DFT results

## HfTiSi2 in Pmn21, No. 31
DFT-PBEsol results
formation enthalpy: -0.87 eV per atom

## TaWS4 in P-6m2
optB88-vdW results
remark: doubtful: it includes the strain energy of another functional's geometry
formation enthalpy: -1.09 eV per atom

## delta-Ni2Al3 in P-3m1, No. 164, (0001) face, 19.7 Å thick
DFT (LDA) results
near-Fermi-level density of states (DOS, window half-width ≈ 0.2 eV): 0.249 states/eV per atom

## Co2Cu3 in Immm
MACE-MPA-0 (machine-learned potential) results
minimum optical phonon frequency ω_min at the Γ point (imaginary modes negative): 101.4 cm-1

## GeSb2Se2Te2 in R-3m
DFT-PBEsol results
formation enthalpy: -0.07 eV per atom

## Zn4Sn4SbP7 in P1, No. 1
rSCAN results
remark: doubtful: it includes the strain energy of another functional's geometry
formation enthalpy: -0.22 eV per atom

## HfTiSe2Te2 in P2/m, sheet, 2 layers
DFT-PBE results
theoretical energy gap: 0.00 eV

## As2Se3 in C2/m, No. 12, neutral Se vacancy (site 2 of 3), 30 atoms/cell
HSE06@PBE results
theoretical largest energy gap near the Fermi level: 0.959 eV
theoretical energy gap between occupied and unoccupied states: 0.959 eV
experiment: undoped As2Se3 (amorphous): optical gap 1.7 eV (optical absorption edge)